{"compound": "LuO7Si2Y", "space_group": "C2", "method": "HSE06", "theoretical band-gap energy [eV]": 6.57}
{"compound": "LuTaS2Se2", "system": "sheet, -0.5% biaxial strain in its plane", "method": "rSCAN", "theoretical band-gap energy [eV]": 0.00}
{"compound": "10H-zinc sulfide", "space_group": "P6_3mc", "system": "+1.6% (0001) biaxial strain", "method": "r2SCAN", "theoretical band-gap energy [eV]": 2.55, "experiment": "unstrained ZnS (zinc blende, F-43m): band gap 3.68 eV (direct, bulk)"}
{"compound": "Hf4ZrW3C8", "space_group": "Cm", "method": "PBEsol", "theoretical band-gap energy [eV]": 0.00}
{"compound": "CrN", "space_group": "I4/mmm", "system": "-4.5% biaxial strain in the (001) plane", "method": "PBEsol", "theoretical band-gap energy [eV]": 0.00}
{"compound": "K4Cl3Br", "space_group": "Pmmm", "system": "+2.4% biaxial strain in the (010) plane, other dimensions held", "method": "HSE06@PBE", "theoretical band-gap energy [eV]": 5.86}
{"compound": "Pb2ZrGeN4", "space_group": "Cm", "system": "-2% biaxial strain in the (100) plane", "method": "LDA", "theoretical band-gap energy [eV]": 1.51}
{"compound": "Mo3CrN4", "space_group": "P-3m1", "system": "-1.6% uniaxial strain along [1-100]", "method": "PBE", "theoretical band-gap energy [eV]": 0.00}
{"compound": "GeNiPtSi", "space_group": "Pmn2_1", "method": "rVV10", "theoretical band-gap energy [eV]": 0.00}
{"compound": "ordered CdSe0.5Te0.5", "space_group": "P3m1", "method": "PBE", "theoretical band-gap energy [eV]": 0.20}
{"compound": "ZrGeO4", "space_group": "P21/m", "system": "at 6 GPa", "method": "GLLB-SC", "theoretical band-gap energy [eV]": 6.24}
{"compound": "HfSe4V", "space_group": "P2_1/c", "method": "PBE", "theoretical band-gap energy [eV]": 0.00}
{"compound": "AlGa5P6", "space_group": "Cm", "method": "PBE", "theoretical band-gap energy [eV]": 1.64}
{"compound": "ordered AuGa0.5Al0.5S2", "space_group": "I-4", "system": "at a pressure of 1.5 GPa", "method": "GLLB-SC", "theoretical band-gap energy [eV]": 1.26}
{"compound": "In2O3 (indium oxide)", "space_group": "R-3", "system": "shear strain of +3.6% between the [0001] and [11-20] directions", "method": "HSE06@PBE", "theoretical band-gap energy [eV]": 2.61, "experiment": "unstrained In2O3 (Ia-3): band gap 2.8 eV (indirect)"}
{"compound": "ordered Sc0.8Al0.2N", "space_group": "I4/mmm", "system": "at a pressure of 10 GPa", "method": "PBE", "theoretical band-gap energy [eV]": 0.00}